Calculated properties

Formula & System & Method & Remark & Solute segregation energy at the fracture surface, lowest-energy site of both surfaces, relative to a substitutional site in bulk Cu (negative means attraction to the surface) [eV] \\
\hline
Cr at the Σ5 (210)[001] symmetric tilt grain boundary in fcc Cu & one solute atom per 0.86 nm² & r²SCAN & not checked against measurements & -0.23 \\